First-principles data

Pd₃Ru₃Si₄Ta₂ (I4/mmm, #139)
functional: OFR2
DOS near EF (about ±0.4 eV): 0.643 states/eV per atom

BiSb₃Sc₄Se₄ (I4mm, #107)
functional: DFT (r2SCAN)
DOS near EF (about ±0.4 eV): 0.447 states/eV per atom
highest zone-center phonon frequency of the computed cell: 237.0 cm^-1
energy relative to the composition-weighted average of ScSbSe and ScBiSe in their P4/nmm forms: 2.594 meV per atom

CaHg2 (C2/m)
functional: DFT-PBEsol
DOS near EF (about ±0.4 eV): 0.466 states/eV per atom

Ge₅P₆Sn (Cm, #8), at 3 GPa
functional: rVV10
DOS near EF (about ±0.4 eV): 0.102 states/eV per atom

C₂Fe (Pmmn, #59)
functional: DFT-PBEsol
DOS near EF (about ±0.4 eV): 0.540 states/eV per atom
spin polarization P close to the Fermi level: -27.52 %
highest zone-center phonon frequency of the computed cell: 1456 cm^-1
max. atomic spin moment ms: 0.481 μ_B

Mg2Hf2As3P (Pm)
functional: DFT-PBEsol
DOS near EF (about ±0.4 eV): 0.203 states/eV per atom
polycrystalline shear modulus in the Voigt-Reuss-Hill approximation: 46.86 GPa
Young's modulus (Voigt–Reuss–Hill average): 119.3 GPa
highest zone-center phonon frequency of the computed cell: 280.9 cm^-1
energy relative to the composition-weighted average of MgHfAs₂ and MgHfP₂ in their R-3m forms: 2.830 meV per atom
polycrystalline Poisson's ratio ν (Hill average): 0.273

ordered ZrTaSi₀.₂₅Ge₀.₇₅ (Amm2, #38)
functional: rMS-RPBEl
DOS near EF (about ±0.4 eV): 0.495 states/eV per atom

Co₂Fe₈GaSn (I4/mmm, #139)
functional: r2SCAN+rVV10
DOS near EF (about ±0.4 eV): 0.621 states/eV per atom
spin polarization P close to the Fermi level: -50.58 %
max. atomic spin moment ms: 2.942 μ_B